Simulation summary

a-IZO (Zn:In = 54:46) | r²SCAN with HSE06's shift (remark: a learned potential made the glass) | refractive index at a wavelength of 633 nm 2.177
a-Si0.64N0.36:H (50 at.% H, mass density 1.859 g cm⁻³) | r²SCAN with HSE06's shift (remark: a learned potential made the glass; this method failed a lab check: refractive index) | refractive index at a wavelength of 633 nm 2.083
amorphous B51C29N15H5 at 2.817 g/cm³ | r²SCAN with HSE06's shift (remark: a learned potential made the glass; this method failed a lab check: refractive index) | refractive index at a wavelength of 633 nm 2.984
a-ITZO (In:Zn:Sn = 36:36:28) | r²SCAN with HSE06's shift (remark: a learned potential made the glass) | refractive index at a wavelength of 633 nm 2.106
amorphous silicon-carbon-oxygen-hydrogen (12 at.% Si, 30 at.% C, 8 at.% O and 50 at.% H, mass density 2.108 g cm⁻³) | r²SCAN with HSE06's shift (remark: a learned potential made the glass; this method failed a lab check: refractive index) | refractive index at a wavelength of 633 nm 1.957
amorphous Zn68Al26In6 oxide | r²SCAN with HSE06's shift (remark: a learned potential made the glass) | refractive index at a wavelength of 633 nm 1.900
amorphous C72B28 at 2.901 g/cm³ | r²SCAN with HSE06's shift (remark: a learned potential made the glass; this method failed a lab check: refractive index) | refractive index at a wavelength of 633 nm 2.989
a-SiC0.744N0.581 (mass density 2.767 g cm⁻³) | r²SCAN with HSE06's shift (remark: a learned potential made the glass; this method failed a lab check: refractive index) | refractive index at a wavelength of 633 nm 2.414
amorphous C46Si35B11H8 at 2.698 g/cm³ | r²SCAN with HSE06's shift (remark: a learned potential made the glass; this method failed a lab check: refractive index) | refractive index at a wavelength of 633 nm 2.724
a-IZO (Zn:In = 69:31) | r²SCAN with HSE06's shift (remark: a learned potential made the glass) | refractive index at a wavelength of 633 nm 2.168
amorphous Zn55Ge30Sn15 oxide | r²SCAN with HSE06's shift (remark: a learned potential made the glass) | refractive index at a wavelength of 633 nm 1.931
a-Si0.203B0.261N0.536:H (31 at.% H, mass density 2.515 g cm⁻³) | r²SCAN with HSE06's shift (remark: a learned potential made the glass; this method failed a lab check: refractive index) | refractive index at a wavelength of 633 nm 2.019
a-SiN0.724 (mass density 2.717 g cm⁻³) | r²SCAN with HSE06's shift (remark: a learned potential made the glass; this method failed a lab check: refractive index) | refractive index at a wavelength of 633 nm 2.947
a-SiB4C5 (mass density 2.527 g cm⁻³) | r²SCAN with HSE06's shift (remark: a learned potential made the glass; this method failed a lab check: refractive index) | refractive index at a wavelength of 633 nm 3.095
a-Zn-Ge-In-O (cation ratio Zn:Ge:In = 62:30:8) | r²SCAN with HSE06's shift (remark: a learned potential made the glass) | refractive index at a wavelength of 633 nm 1.935
a-Zn-Ga-In-Ge-O (cation ratio Zn:Ga:In:Ge = 28:26:26:20) | r²SCAN with HSE06's shift (remark: a learned potential made the glass) | refractive index at a wavelength of 633 nm 1.949
amorphous Zn69Ga19Sn12 oxide | r²SCAN with HSE06's shift (remark: a learned potential made the glass) | refractive index at a wavelength of 633 nm 2.034
a-SiB2.125C0.625N2.5 (mass density 3.008 g cm⁻³) | r²SCAN with HSE06's shift (remark: a learned potential made the glass; this method failed a lab check: refractive index) | refractive index at a wavelength of 633 nm 2.351
a-Zn-Hf-In-O (cation ratio Zn:Hf:In = 75:14:11) | r²SCAN with HSE06's shift (remark: a learned potential made the glass) | refractive index at a wavelength of 633 nm 2.062